self-trapped holes (a peroxide at charge +2) in amorphous In-Ga-Zn oxide (In:Ga:Zn = 5:1:3), on atoms within a few Å of an O site at the top of the valence band, originally bonded to Zn at 1.89 Å, In at 2.07 Å, In at 2.24 Å, In at 2.24 Å; HSE06 (relaxed in HSE06) (remark: a learned potential made the glass; not checked against measurements, and a related check on crystals missed; one site in one model; the glass itself moved as HSE06 relaxed it); (2+/+) double donor level below the conduction band 1.14 eV; (2+/+) double donor level above the valence band 0.93 eV
oxygen vacancy in amorphous In–Ga–Zn–O (In:Ga:Zn = 3:1:1), mean of 3 O sites, each with 2 In + 1 Ga nearest neighbours; DFT-HSE06 (remark: a learned potential made the glass; not checked against measurements; the RPA puts such levels lower in energy; some of its traps are shallow in r2SCAN, and may ionise in a larger cell; leaves out sites that trap nothing; at some sites another trap is over 1 eV lower); E_CBM − ε(+2/0), with any energy-lowering hop made in each charge state -0.14 eV
hydrogen interstitial (H_i) in amorphous Sn-Zn oxide with Sn:Zn = 1:2, realization no. 1 of the 154-atom cell; HSE06 (relaxed in HSE06) (remark: a learned potential made the glass; not checked against measurements; the RPA puts such levels lower in energy); Ec − E(+1/-1) between the ground-state sites of the two charge states (q = -1: hydride only) -0.74 eV; (+1/-1) charge transition level below the conduction band minimum, between the most stable site of each charge state -0.42 eV
one Cl atom replacing one O atom in amorphous In-Ga-Zn oxide (In:Ga:Zn atomic ratio 3:2:1), at the oxygen site bound to gallium at 1.88 and 1.89 Å and to indium at 2.25 and 2.29 Å prior to defect formation; DFT-HSE06 (remark: a learned potential made the glass; not checked against measurements; one site in one model; one of its charges may have a lower form; includes a lasting rearrangement of the glass); (+/-) transition level below the conduction band -0.61 eV
Se_i (intralayer) in free-standing monolayer 2H-WSe2; dielectric-dependent range-separated hybrid r²SCAN (remark: the same atoms are lower as another defect; such values missed their lab check); (0/-) acceptor level below the conduction band 0.50 eV
amorphous InGaZnO4 with one O atom replaced by Cl, parent site O, CN = 4: Zn (1.91 Å), In (2.16, 2.16, 2.29 Å); DD-PBE0 (remark: a learned potential made the glass; not checked against measurements; one site in one model; one of its charges may have a lower form); (+/-) transition level below the conduction band -0.64 eV
O_i in a-In2O3, at a site where it relaxes in charge state 0 to a peroxide ion, with O–In bonds of 2.17, 2.46 and 2.46 Å on one O and 2.12 and 2.22 Å on the other; HSE06 (relaxed in HSE06) (remark: a learned potential made the glass; not checked against measurements, and a related check on crystals missed; one site in one model; may include the glass's own relaxation); (-/2-) double acceptor level below the conduction band 1.01 eV; (-/2-) double acceptor level above the valence band 1.07 eV
H_i defect in amorphous In-Al-Zn oxide, cation ratio In:Al:Zn = 3:1:2, site average; DFT-r2SCAN (remark: a learned potential made the glass; not checked against measurements; the RPA puts such levels lower in energy); Ec − E(+1/-1) (q = -1: hydride only) -1.04 eV
O_i defect in amorphous In-Ga-Zn oxide, cation ratio In:Ga:Zn = 1:2:1, at a site where it rests at charge 0 as a peroxide ion, with O bonded to Ga at 1.93 Å, Zn at 1.99 Å, and O bonded to Ga at 1.84 Å; DFT-r2SCAN (remark: a learned potential made the glass; not checked against measurements, and a related check on crystals missed; the RPA puts such levels lower in energy; one site in one model); (0/2-) transition level below the conduction band 1.02 eV
oxygen interstitial (O_i) in amorphous In-Zn oxide with In:Zn = 2:1, at a site where it rests at charge 0 as a peroxide ion, with O bonded to In at 2.16 Å, In at 2.36 Å, In at 2.43 Å, In at 2.57 Å, and O bonded to In at 2.20 Å, In at 2.31 Å; HISS (remark: a learned potential made the glass; not checked against measurements, and a related check on crystals missed; a single hole may be bound too weakly; one site in one model; includes a lasting rearrangement of the glass; a lower form of another sort isn't counted); (0/-) acceptor level below the conduction band 0.48 eV; (0/-) acceptor level above the valence band 2.29 eV
Pd-for-Mo substitution in a freestanding 2H-phase MoTe2 monolayer; r²SCAN+rVV10 (remark: such values missed their lab check); (-/2-) double acceptor level below the conduction band -0.32 eV
N dopant at the O site of amorphous Ga-Zn-O with cation ratio Ga:Zn = 1:1, mean across 7 sites, local environment of the replaced O: 2 × Ga + 1 × Zn; DFT-HSE06 (remark: a learned potential made the glass; not checked against measurements, and a related check on crystals missed; a single hole may be bound too weakly); (+/0) donor level below the conduction band 1.73 eV; (0/-) acceptor level below the conduction band 1.17 eV; (+/0) donor level above the valence band 1.23 eV; (0/-) acceptor level above the valence band 1.79 eV
N on O's site in amorphous Ga-Zn oxide (Ga:Zn = 1:2), at an O site originally bonded to Ga at 1.77 Å, Zn at 1.90 Å, Zn at 1.96 Å; HSE06 (relaxed in HSE06) (remark: a learned potential made the glass; not checked against measurements, and a related check on crystals missed; one site in one model); (+/0) donor level below the conduction band 0.91 eV; (0/-) acceptor level below the conduction band 0.80 eV; (+/-) transition level above the valence band 1.94 eV; (+/0) donor level above the valence band 1.88 eV; (0/-) acceptor level above the valence band 1.99 eV
Cl on O's site in amorphous In-Ga oxide (In:Ga = 1:1), mean over sites; DD-PBE0 (remark: a learned potential made the glass; not checked against measurements; some of its traps are shallow in r2SCAN, and may ionise in a larger cell); (+/-) transition level below the conduction band -0.43 eV
hydrogen interstitial (H_i) in amorphous In-Sn oxide with In:Sn = 1:1, site average; HSE06 (relaxed in HSE06) (remark: a learned potential made the glass; not checked against measurements; the RPA puts such levels lower in energy); Ec − E(+1/-1) (q = -1: hydride only) -1.46 eV
single H trapped at an O vacancy in amorphous Ga–Sn–O with an Ga:Sn cation ratio of 1:1, site average; DFT-HSE06 (remark: a learned potential made the glass; not checked against measurements; the RPA puts such levels lower in energy; some of its traps are shallow in r2SCAN, and may ionise in a larger cell; at some sites another trap is over 1 eV lower); (+/-) transition level below the conduction band -0.54 eV; E_CBM − ε(+1/-1), with any energy-lowering hop made in each charge state -0.72 eV